First-principles data

Br1 Cl1 Pb1 in P4/nmm
functional: GLLB-SC
calculated smallest direct gap: 5.191 eV